First-principles data

When the (10-11) face of Cr2Te3 (space group No. 163) (terminated by half a plane of Cr, with Te beneath) is calculated with r2SCAN, the moment within spheres of topmost atoms (Cr) is 3.58 μB.